Calculated properties

PBEsol0 predicts that Pb₃Se₂Te [C2/c] has a computed minimum direct band gap of 1.451 eV.

HSE06 gives Rb₂AgRhH₆ [P-3m1] (biaxially strained by -1.5% in the (0001) plane) a computed minimum direct band gap of 3.401 eV.